First-principles data

a-Si3N4 with an areal density of 4.3 per nm² for NH2 and 4.3 per nm² for NH, MoO2Cl2 adsorbed on a full inhibitor layer of acetic acid (bound by AcOH + NH2* → C2H3O2* + NH3; 4.3 per nm²), supercell area 1.16 nm², p_gas = 10 Pa by transition-state theory on ωB97M-V//r2SCAN+rVV10 (remark: not checked against measurements; one patch of a glass that a learned potential made; the slab has a lower form; with estimated vibrations) → log10 of the equilibrium fractional coverage by the intact molecule at 400 °C, ignoring reactions -5.0
bare W(110), bis(cyclopentadienyl)dimethylhafnium adsorbed on a full inhibitor layer of bis(dimethylamino)dimethylsilane (bound by SiMe2(NMe2)2 → SiC4H12N* + C2H6N*; 1.3 per nm²), less one molecule per cell,, 1.48 nm² cell, gas at 10 Pa by transition-state theory on r2SCAN+rVV10 (remark: not checked against measurements; with estimated vibrations) → log10 of the equilibrium fractional coverage by the intact molecule at 250 °C, ignoring reactions 0.0
hydroxylated monoclinic ZrO2(-111), with 4.5 bridging OH per nm², carrying the product of O-H* + MoO2Cl2 → O-MoO2Cl* + HCl, H2 adsorbed, supercell area 1.33 nm², p_gas = 10 Pa by transition-state theory on ωB97M-V//r2SCAN+rVV10 (remark: not checked against measurements; the precursor's own reaction is doubtful) → log10 of the equilibrium fractional coverage by the intact molecule at 250 °C, ignoring reactions -7.7
OH-terminated amorphous Ta2O5 (4.7 OH nm⁻²), bis(ethylcyclopentadienyl)ruthenium adsorbed, supercell area 1.27 nm², p_gas = 10 Pa by transition-state theory on optB88-vdW//r2SCAN+rVV10 (remark: not checked against measurements; one patch of a glass that a learned potential made; the slab has a lower form) → log10 of the equilibrium fractional coverage by the intact molecule at 250 °C, ignoring reactions -0.2
TiN (100), bare, bis(ethylbenzene)molybdenum adsorbed on a full inhibitor layer of bis(dimethylamino)dimethylsilane (bound by SiMe2(NMe2)2 → SiC4H12N* + C2H6N*; 1.1 per nm²), supercell area 1.78 nm², p_gas = 10 Pa by transition-state theory on optB88-vdW//r2SCAN+rVV10 (remark: not checked against measurements; a structure isn't fully relaxed; with estimated vibrations) → log10 of the equilibrium fractional coverage by the intact molecule at 250 °C, ignoring reactions -5.7
OH-terminated amorphous SiO2 (4.1 OH nm⁻²), HfCl4 adsorbed on a full inhibitor layer of butylphosphonic acid (bound by BuPO3H2 + OH* → PC4H10O3* + H2O; 3.4 per nm²), supercell area 1.45 nm², p_gas = 10 Pa by transition-state theory on optB88-vdW//r2SCAN+rVV10 (remark: not checked against measurements; one patch of a glass that a learned potential made; the slab has a lower form; with estimated vibrations) → log10 of the equilibrium fractional coverage by the intact molecule at 250 °C, ignoring reactions 0.0
bare Ru(0001), tricarbonyl(2,3-dimethylbutadiene)ruthenium adsorbed on a full inhibitor layer of trimethoxy(propyl)silane (bound by Si(nPr)(OMe)3 → SiC6H15O3* + ½ H2; 1.9 per nm²), 1.57 nm² cell, gas at 10 Pa by transition-state theory on r2SCAN+rVV10 (remark: not checked against measurements; with estimated vibrations) → log10 of the equilibrium fractional coverage by the intact molecule at 250 °C, ignoring reactions -9.9
bare Ge(100) in the p(2×2) buckled-dimer reconstruction, SiH2Cl2 adsorbed, supercell area 1.28 nm², p_gas = 10 Pa by transition-state theory on HSE06-D3(BJ)//r2SCAN+rVV10 (remark: not checked against measurements) → log10 of the equilibrium fractional coverage by the intact molecule at 250 °C, ignoring reactions -6.2